intermetallic Be₉Mg₂Ga [#189] by DFT-PBEsol (remark: doubtful: the cell and its end members may not have kept one structure) → mixing enthalpy with respect to P6̄m2 Be₃Mg and P6̄m2 Be₃Ga -59.02 meV/atom